Computed values

With PBEsol, we obtain for pseudomorphic Ag on Ti(0001) (remark: the same calculation in r2SCAN+rVV10 missed its lab check on wetting; the slab's magnetism may be an artefact) a ΔEf (ML 1) per atom vs. unstrained bulk metal, negative for wetting of -0.49 eV, an energy per atom to add ML 2, referenced to strain-free bulk metal of -0.03 eV, an energy per atom to add ML 3, referenced to strain-free bulk metal of 0.06 eV, an areal energy cost of depositing the first monolayer from the bulk metal (negative if favorable) of -1.07 J/m², an adsorption energy per atom of the first monolayer, free-atom reference (positive = exothermic) of 3.57 eV and an overlayer-to-subsurface energy difference per atom, E_sub − E_surf, for the first ML capped by one substrate layer of 0.84 eV.

With DD-PBE0 on HSE06 geometries, we obtain for La on Hf's site in HfZrO4 in Pc (polar orthorhombic phase, Hf and Zr in alternate (001) planes, charge 0, spin 1/2, about C1 symmetry, nucleus: La with 8 O at 2.22 to 3.03 Å, part of the defect, 4.7 Å from the atom with the most spin) (remark: a lower, rearranged state exists; the defect's images may have set the spin's place) a Voronoi spin population of the atom of 0.010 electrons.

With r2SCAN, we obtain for the CsCl-type RuAl(110) / 4 atomic planes of rock-salt TiN(001) / CsCl-type RuAl(110) junction (stack listed bottom to top, 7:10:7 surface unit cells, maximum strain 0.9%, twist between close-packed rows of successive crystals 9° then 9°) (remark: an idealized interface; a lower structure may exist) an interlayer distance between TiN and the upper RuAl of 2.44 Å, a nearest-neighbor N-Al distance (shortest) across the upper TiN/RuAl interface of 2.44 Å, a nearest-neighbor N-Ru distance (shortest) across the upper TiN/RuAl interface of 2.12 Å, a nearest-neighbor Ti-Al distance (shortest) across the upper TiN/RuAl interface of 2.81 Å and a nearest-neighbor Ti-Ru distance (shortest) across the upper TiN/RuAl interface of 2.25 Å.

Calculations on SiMe3(NEt2) adsorbed on α-cristobalite SiO2(101) with 4.9 single silanols per nm² (coverage 0.61 per nm², intact) with r2SCAN+rVV10 yield a shortest O-H···N hydrogen bond length, from surface H to acceptor N of 1.61 Å, a maximum adsorption-induced Si–N bond length change of 0.051 Å, a maximum adsorption-induced C–N bond length change of 0.023 Å and a maximum adsorption-induced Si–C bond length change of -0.010 Å.